Calculated properties

crystal, space group, case, theory, remark, result
monoclinic NiTi, -, "(010)-oriented surface, 11.9 Å thick film", DFT (PBEsol), -, density of states within about 0.2 eV of the Fermi level 0.974 states/eV per atom
orthorhombic nickel germanide, -, "(001)-oriented surface, 11.5 Å thick film", RPBE, -, density of states within about 0.2 eV of the Fermi level 0.504 states/eV per atom
FeTi2S4, C2/m, "(001) surface, 5.0 Å film", DFT (PBEsol), doubtful, density of states within about 0.2 eV of the Fermi level 0.683 states/eV per atom
Hf2VCN2, "Imm2, #44", "(010)-oriented surface, 6.6 Å thick film", DFT (PBEsol), -, density of states within about 0.2 eV of the Fermi level 0.310 states/eV per atom; spin polarisation near the Fermi level 11.16 %
iridium ditelluride, "C2/m, #12", "(010)-oriented surface, 4.0 Å thick film", r2SCAN meta-GGA, -, density of states within about 0.2 eV of the Fermi level 0.580 states/eV per atom
strontium disilicide, "P-3m1, #164", "(11-20)-oriented surface, 5.9 Å thick film", DFT (PBEsol), doubtful, density of states within about 0.2 eV of the Fermi level 0.527 states/eV per atom
C49-titanium disilicide, -, "(001)-oriented surface, 3.6 Å thick film", DFT (PBEsol), -, density of states within about 0.2 eV of the Fermi level 0.707 states/eV per atom
2H-tantalum disulfide, -, "2D sheet, 4-layer-thick film", DFT-LDA, -, density of states within about 0.2 eV of the Fermi level 0.755 states/eV per atom